Computed values

[r2SCAN on r2SCAN+rVV10 geometries] amorphous HfSiO4, reaction Si-O + HBr → Si-Br + H-O of one molecule with one Si-O bond, at one 1.62 Å bond picked as typical, with the attacked Si bonded to 4 O, and the leaving O to 2 Si at an angle of 138° to the bond (remark: not checked against measurements; a learned potential made the glass; the search is unsure in glasses with a metal): ΔE(free molecule + empty glass → pre-reaction complex) = 0.58 eV
[r2SCAN on r2SCAN+rVV10 geometries] Zn2SiO4 (amorphous), reaction Zn-O + H2 → Zn-H + H-O of one molecule with one Zn-O bond, one 3.4 Å bond, chosen for its low-lying saddle point, between the attacked Zn (bonded to 3 O) and the leaving O (bonded to 1 Si and 1 Zn, at 107° and 120° to the bond) (remark: not checked against measurements; a learned potential made the glass; other bonds change too; the search is unsure in glasses with a metal; counted from a lower form of the glass): ΔE(free molecule + empty glass → pre-reaction complex) = 0.02 eV
[r2SCAN on r2SCAN+rVV10 geometries] Zr2Al2O7 (amorphous), reaction Zr-O + H2 → Zr-H + H-O of one molecule with one Zr-O bond, single reaction site chosen for low E_product, 2 Å bond, first shell of attacked Zr: 6 O, of leaving O: 3 Zr, θ at O = 103° and 126° relative to the bond (remark: not checked against measurements; a learned potential made the glass; other bonds change too; the search is unsure in glasses with a metal): ΔE(free molecule + empty glass → pre-reaction complex) = 0.75 eV
[PBE0-D3(BJ) on r2SCAN+rVV10 geometries] GeSe (amorphous), reaction Ge-Se + HF → Ge-F + H-Se of one molecule with one Ge-Se bond, single bond of length 2.37 Å chosen for a low saddle-point energy, nearest neighbours 2 Se and 2 Ge for the attacked Ge and 2 Ge for the leaving Se, angle at the latter 113° (remark: not checked against measurements; a learned potential made the glass): ΔE(free molecule + empty glass → pre-reaction complex) = -0.28 eV